Calculations on In0.375Al0.625N/GaN on ZnO(0001) with HSE06+SOC yield a calculated energy gap of GaN of 3.04 eV. With HSE06+SOC, we obtain for the junction between In₀.₁₂₅Al₀.₃₇₅Ga₀.₅N and AlₓGa₁₋ₓN (x = 0.125) on GaN(0001) a calculated energy gap of Al₀.₁₂₅Ga₀.₈₇₅N of 3.47 eV. With HSE06+SOC, we obtain for the junction between InₓAl₁₋ₓN (x = 0.3125) and In₀.₃₁₂₅Al₀.₄₃₇₅Ga₀.₂₅N on ZnO(0001) a calculated energy gap of In₀.₃₁₂₅Al₀.₄₃₇₅Ga₀.₂₅N of 2.77 eV.